orthorhombic GeHfO3 (Amm2) by MACE-MPA-0 (machine-learned potential) => V/N 14.2 Å³/atom